Simulation summary

formula & functional & largest clamped Pockels coefficient r [pm/V] & clamped n³r in the best direction [pm/V] & largest clamped n³r over the permittivity along the field [pm/V] \\
\hline
defect chalcopyrite CdGa2Te4 & at 0 K, r²SCAN+rVV10 & 6.41 & 165.1 & 14.47 \\